Computed values

Within transition-state theory on rev-vdW-DF2//r2SCAN+rVV10, the reaction C4H12NSi* → CH3* + C3H9NSi* at a full inhibitor layer of bis(dimethylamino)dimethylsilane (bound by SiMe2(NMe2)2 → SiC4H12N* + C2H6N*; 1.3 per nm²) on pristine C54-TiSi₂(001) (slab cell with a surface area of 1.57 nm²) (remark: r2SCAN+rVV10 missed its lab check on layers' densities and losses; the products may lie far above their lowest places; the slab has a lower form; with estimated vibrations) is found to have a log10 of the reverse rate constant in s⁻¹ at 250 °C of 8.4. Within transition-state theory on rev-vdW-DF2//r2SCAN+rVV10, the reaction [C4H9S]* + Hf(NMe2)4 → NMe2* + [C4H9S]Hf(NMe2)3 (Hf(NMe2)4 = tetrakis(dimethylamido)hafnium) at a full inhibitor layer of butanethiol (bound by BuSH → C4H9S* + H*; 4.4 per nm²), less one molecule per cell, on clean NiSi(010) facet (space group No. 62 in the Pnma setting, shortest lattice vector b) (A = 1.13 nm², P = 10 Pa) (remark: not checked against measurements; from a constrained structure, not a true saddle; other bonds change too; the reference layer relaxed to a lower form; the slab has a lower form; with estimated vibrations) is found to have a log10 of the reverse rate constant in s⁻¹ at 250 °C of -9.5. Within transition-state theory on ωB97M-V//r2SCAN+rVV10, the reaction Ru(EtCp)2 → Ru(EtCp)* + EtCp* (Ru(EtCp)2 = bis(ethylcyclopentadienyl)ruthenium) on clean a-HfO₂ surface (A = 1.19 nm², P = 10 Pa) (remark: r2SCAN+rVV10 missed its lab check on sticking probabilities; a lower path may exist; one patch of a glass that a learned potential made) is found to have a log10 of the reverse rate constant in s⁻¹ at 250 °C of -4.7. The reaction RuCp2 → C10H9Ru* + H* (by C-H scission; RuCp2 = bis(cyclopentadienyl)ruthenium) on clean Co(0001) (A = 0.84 nm², P = 10 Pa) was studied in transition-state theory on rev-vdW-DF2//r2SCAN+rVV10 (remark: this method missed its lab check on sticking probabilities; a higher saddle may lie on the way; with estimated vibrations), where its log10 of the reverse rate constant in s⁻¹ at 250 °C equals 6.0 and its log10 of the probability of reaction per gas-surface collision at 250 °C equals 0.0. Within transition-state theory on rev-vdW-DF2//r2SCAN+rVV10, the reaction O-H* + GaCl3 → O-GaCl2* + HCl on amorphous Al2O3 with 7.2 OH per nm² (1.11 nm² cell, gas at 10 Pa) (remark: this method missed its lab check on sticking probabilities; one patch of a glass that a learned potential made; other bonds change too; the saddle covers only part of the step; the slab has a lower form) is found to have a log10 of the reverse rate constant in s⁻¹ at 250 °C of 9.3 and a log10 of the probability of reaction per gas-surface collision at 250 °C of -0.2. Within transition-state theory on HSE06-D3(BJ)//r2SCAN+rVV10, the reaction O-H* + MoOCl4 → O-MoOCl3* + HCl on Si₀.₅Ge₀.₅(100) with Si–Ge dimers each carrying OH on the Si and H on the Ge, the OH alternating sides along the row (A = 1.22 nm², P = 10 Pa) (remark: r2SCAN+rVV10 missed its lab check on sticking probabilities; its electronic state is in doubt; one random arrangement of the alloy) is found to have a log10 of the reverse rate constant in s⁻¹ at 250 °C of 11.4 and a log10 of the probability of reaction per gas-surface collision at 250 °C of 0.0. The reaction O-H* + MoO2Cl2 → O-MoO2Cl* + HCl at a full inhibitor layer of trimethoxy(propyl)silane (bound by Si(nPr)(OMe)3 + H* → SiC5H13O2* + CH4O; 2.0 per nm²) on model native oxide of W: a-WO₃, 4.1 OH nm⁻² (A = 1.46 nm², P = 10 Pa) was studied in transition-state theory on r2SCAN+rVV10 (remark: not checked against measurements; a product has no bond to the surface, and might desorb; a surface atom is drawn up, over an unknown barrier; from a constrained structure, not a true saddle; one patch of a glass that a learned potential made; with estimated vibrations), where its log10 of the reverse rate constant in s⁻¹ at 400 °C equals 11.2. The reaction Hf(NMe2)4 → C8H23HfN4* + H* (by C-H scission; Hf(NMe2)4 = tetrakis(dimethylamido)hafnium) at a full inhibitor layer of diethyl disulfide (bound by Et2S2 → 2 C2H5S*; 2.5 per nm²), less one molecule per cell, on bare Ru(0001) (1.57 nm² cell, gas at 10 Pa) was studied in transition-state theory on rev-vdW-DF2//r2SCAN+rVV10 (remark: not checked against measurements; an unconfirmed saddle; no path to this product was searched; with estimated vibrations), where its log10 of the reverse rate constant in s⁻¹ at 250 °C equals 3.6. Within transition-state theory on optB88-vdW//r2SCAN+rVV10, the reaction Ru(tmm)(CO)3 → Ru(tmm)(CO)2* + CO* (Ru(tmm)(CO)3 = tricarbonyl(trimethylenemethane)ruthenium) at a full inhibitor layer of pentanenitrile (bound by BuCN → C5H8N* + ½ H2; 2.8 per nm²) on bare TiN(100) (1.78 nm² cell, gas at 10 Pa) (remark: not checked against measurements; from a constrained structure, not a true saddle; with estimated vibrations) is found to have a log10 of the reverse rate constant in s⁻¹ at 250 °C of 3.5. The reaction Co(C5H5)* + H2 → CoH(C5H5)* + H* (with that H on an atom that held the fragment) on amorphous Si3N4 with 4.3 NH2 and 4.3 NH per nm², carrying the product of N-H* + CoCp2 → N-Co(C5H5)* + CpH (A = 1.16 nm², P = 10 Pa) was studied in transition-state theory on rev-vdW-DF2//r2SCAN+rVV10 (remark: not checked against measurements; its edge-sharing tetrahedra may be unusually reactive; one patch of a glass that a learned potential made; the precursor's own reaction is doubtful; the reference surface relaxed to a lower form; the slab has a lower form), where its log10 of the reverse rate constant in s⁻¹ at 250 °C equals 4.9. Within transition-state theory on optB88-vdW//r2SCAN+rVV10, the reaction C4H3S* + H2O → thiophene + OH* at a full inhibitor layer of thiophene (bound by thiophene → C4H3S* + ½ H2; 4.7 per nm²) on bare Cu(111) (1.48 nm² cell, gas at 10 Pa) (remark: r2SCAN+rVV10 missed its lab check on layers' densities and losses; a higher saddle may lie on the way; the reference surface relaxed to a lower form; the surface rearranged as it relaxed) is found to have a log10 of the reverse rate constant in s⁻¹ at 250 °C of -1.1 and a log10 of the probability of reaction per gas-surface collision at 250 °C of -9.9. Within transition-state theory on optB88-vdW//r2SCAN+rVV10, the reaction C3H4F3S* → C3H4F3* + S* at a full inhibitor layer of CF3C2H4SH (bound by CF3C2H4SH → C3H4SF3* + ½ H2; 5.9 per nm²) on clean Mo(110) (slab cell with a surface area of 1.54 nm²) (remark: r2SCAN+rVV10 missed its lab check on layers' densities and losses; the products may lie far above their lowest places; the top and products are at different molecules of the layer; with estimated vibrations) is found to have a log10 of the reverse rate constant in s⁻¹ at 250 °C of 5.9. The reaction MoCl5 → MoCl4* + Cl* at a full inhibitor layer of aniline (bound by aniline + OH* → C6H6N* + H2O; 4.9 per nm²), less one molecule per cell, on hydroxylated (0001) face of hexagonal wurtzite ZnO with OH in bridging positions at 5.6 groups per nm² (A = 1.44 nm², P = 10 Pa) was studied in transition-state theory on rev-vdW-DF2//r2SCAN+rVV10 (remark: not checked against measurements; from a constrained structure, not a true saddle; in the adsorbed product the ligand only bridges to the surface; other bonds change too; the inhibitors move aside, over an unknown barrier; the polar slab has an unscreened field; the top may be a constrained point on the way into the layer; the top of the way in, as none of the reaction's own was located; with estimated vibrations), where its log10 of the reverse rate constant in s⁻¹ at 400 °C equals 10.0. Within transition-state theory on rev-vdW-DF2//r2SCAN+rVV10, the reaction C5H15N2Si* → CH3* + C4H12N2Si* at a full inhibitor layer of tris(dimethylamino)(methyl)silane (bound by SiMe(NMe2)3 → SiC5H15N2* + C2H6N*; 1.3 per nm²) on clean W(110) (slab cell with a surface area of 1.48 nm²) (remark: r2SCAN+rVV10 missed its lab check on layers' densities and losses; a higher saddle may lie on the way; the products may lie far above their lowest places; with estimated vibrations) is found to have a log10 of the reverse rate constant in s⁻¹ at 250 °C of 12.3. Within transition-state theory on optB88-vdW//r2SCAN+rVV10, the reaction O-H* + Hf(NMe2)4 → O-Hf(NMe2)3* + HNMe2 (Hf(NMe2)4 = tetrakis(dimethylamido)hafnium) at a full inhibitor layer of butylphosphonic acid (bound by BuPO3H2 → PC4H10O3* + H*; 2.8 per nm²), less one molecule per cell, on wurtzite CoO(0001) with 5.7 bridging OH per nm² (a model of native cobalt oxide) (A = 1.40 nm², P = 10 Pa) (remark: not checked against measurements; a product has no bond to the surface, and might desorb; from a constrained structure, not a true saddle; the true top may be higher; this method nearly closes the oxide's gap; with estimated vibrations) is found to have a log10 of the reverse rate constant in s⁻¹ at 250 °C of 3.9. The reaction Ru(chd)(CO)3 → C9H7O3Ru* + H* (by C-H scission, on the surface's metal atoms; Ru(chd)(CO)3 = tricarbonyl(1,3-cyclohexadiene)ruthenium) on clean c-TaN(100), distorted (A = 1.54 nm², P = 10 Pa) was studied in transition-state theory on r2SCAN+rVV10 (remark: this method missed its lab check on sticking probabilities; a structure isn't fully relaxed; its electronic state is in doubt; other bonds change too; the ideal slab's distortion is peculiar to this cell), where its log10 of the reverse rate constant in s⁻¹ at 250 °C equals 2.4. The reaction MoCl3(μ-O)* + H2 → MoHCl2(μ-O)* + HCl on Si(100)-(2×1), with one H on each dimer atom, carrying the product of MoOCl4 → MoOCl3* + Cl* (opening one of the surface's Si-Si bonds) (A = 1.18 nm², P = 10 Pa) was studied in transition-state theory on HSE06-D3(BJ)//r2SCAN+rVV10 (remark: not checked against measurements; a lower path may exist; other bonds change too; the precursor's own reaction is doubtful), where its log10 of the reverse rate constant in s⁻¹ at 250 °C equals 7.7. The reaction [C2H5O]* + MoO2Cl2 → Cl* + [C2H5O]MoO2Cl at a full inhibitor layer of ethanol (bound by EtOH + OH* → C2H5O* + H2O; 3.4 per nm²), less one molecule per cell, on amorphous MoO3 with 4.1 OH per nm² (a model of molybdenum's native oxide) (1.46 nm² cell, gas at 10 Pa) was studied in transition-state theory on optB88-vdW//r2SCAN+rVV10 (remark: not checked against measurements; from a constrained structure, not a true saddle; in the adsorbed product the ligand only bridges to the surface; one patch of a glass that a learned potential made; the constraint may raise the top; the products lie above the transition state; with estimated vibrations), where its log10 of the reverse rate constant in s⁻¹ at 400 °C equals 10.8. Within transition-state theory on rev-vdW-DF2//r2SCAN+rVV10, the reaction Ge-H* + MoOCl4 → Ge-Cl* + MoHOCl3 on Ge(100)-(2×1):H with one H per dimer atom (A = 1.28 nm², P = 10 Pa) (remark: this method missed its lab check on sticking probabilities) is found to have a log10 of the reverse rate constant in s⁻¹ at 250 °C of 9.9 and a log10 of the probability of reaction per gas-surface collision at 250 °C of -3.7. Within transition-state theory on r2SCAN+rVV10, the reaction O-H* + Ru(tmm)(CO)3 → O-Ru(CO)3(tmm·H)* (Ru(tmm)(CO)3 = tricarbonyl(trimethylenemethane)ruthenium) at a full inhibitor layer of aniline (bound by aniline + OH* → C6H6N* + H2O; 4.3 per nm²), less one molecule per cell, on amorphous InGaZnO₄ with 6.9 OH/nm² (A = 1.16 nm², P = 10 Pa) (remark: not checked against measurements; one patch of a glass that a learned potential made; other bonds change too; the slab has a lower form; with estimated vibrations) is found to have a log10 of the reverse rate constant in s⁻¹ at 250 °C of 2.6. Within transition-state theory on r2SCAN+rVV10, the reaction O-H* + Hf(NMe2)4 → O-Hf(NMe2)3* + HNMe2 (Hf(NMe2)4 = tetrakis(dimethylamido)hafnium) on hydroxylated hexagonal La2O3(0001), with 10.0 OH per nm² (1.20 nm² cell, gas at 10 Pa) (remark: this method missed its lab check on sticking probabilities; a lower path may exist; other bonds change too; the slab has a lower form; the surface has many forms, and lower ones may exist) is found to have a log10 of the reverse rate constant in s⁻¹ at 250 °C of 7.9 and a log10 of the probability of reaction per gas-surface collision at 250 °C of 0.0.